DFT results

Compound, System, Theory, Remark, "Solute segregation energy at the fracture surface, lowest-energy site of both surfaces, relative to a substitutional site in bulk Cu (negative means attraction to the surface) [eV]"
Re solute atom at the [001] symmetric tilt Σ5 (310) grain boundary in face-centred cubic Cu, one impurity atom per 0.81 nm², r2SCAN, not checked against measurements, -0.31